DFT results

When a surface O atom (bonded to 3 Hf; 4.7 Å below the adsorbate-free surface's top heavy atom; one of 3 alike) beside intact adsorbed aniline on fluorinated monoclinic HfO2(-111), with 18.3 F per nm² (coverage 0.76 per nm²) is calculated with r2SCAN+rVV10 (remark: the surface is metastable, as it has a lower form; a bond of the surface opens), the shortest bond length O-Hf is 2.04 Å and the longest bond length O-Hf is 2.10 Å.